Calculations on the (100) surface of MoAl4 intermetallic (space group I4/m, No. 87) (6.5 Å film) with LDA yield a calculated band gap E_g of 0.00 eV.

With PBEsol, we obtain for Pb on the Ta site (PbTa) in tantalum nitride Ta4N5 (space group I4/m, No. 87) (1 in 16) an energy of substitution of 7.51 eV.